DFT results

When Mg-substituted polar orthorhombic HfO$_{2}$ with Mg on 3.12% of cation sites and 1.56% of the O sites vacant to compensate it ((111) film at -3% biaxial strain, one quasi-random Hf31MgO63 cell) is calculated with r2SCAN+rVV10, the average effective coordination number of Mg is 5.5, the average bond length of Mg is 2.066 angstrom, the average effective coordination number of Hf is 6.7, the average bond length of Hf is 2.107 angstrom, the average effective coordination number of O is 3.4 and the average bond length of O is 2.105 angstrom.

We ran r2SCAN+rVV10 on Mg-doped monoclinic Hf$_{0.5}$Zr$_{0.5}$O$_{2}$ (P21/c) with Mg on 3.12% of cation sites and charge-compensating vacancies on 1.56% of O sites (clamped to the polar phase's (111) plane at -2% biaxial strain, in its own lowest orientation, one quasi-random Zr16Hf15MgO63 cell) (remark: the monoclinic phase is strongly distorted) and found that its average effective coordination number of Mg is 5.4, its average bond length of Mg is 2.092 angstrom, its average effective coordination number of Hf is 6.4, its average bond length of Hf is 2.110 angstrom, its average effective coordination number of Zr is 6.3 and its average bond length of Zr is 2.124 angstrom.